* CsSc3Sb2Te2 (#166): r²SCAN+rVV10 calculated density 5.31 g/cm³, decomposition energy ΔEd (compound minus competing phases) 14 meV/atom, cohesive energy of the solid 4.30 eV/atom, total DOS at the Fermi energy 0.12 per eV per atom
* Th2Co3Ga (#194): r2SCAN calculated density 11.57 g/cm³, decomposition energy ΔEd (compound minus competing phases) 137 meV/atom, cohesive energy of the solid 4.97 eV/atom, total DOS at the Fermi energy 0.77 per eV per atom